Calculations on the point defect Hf$_\text{Be}$ in alpha-BeO (net charge +2 e) with r2SCAN meta-GGA (remark: rough, as an atom is too loosely held to be harmonic) yield a Hf–O bond-stretching force constant (3 nearest O neighbours) of 24.7 eV/Å² and a k$_{stretch}$(Hf–O) for the 4th nearest O of 19.2 eV/Å².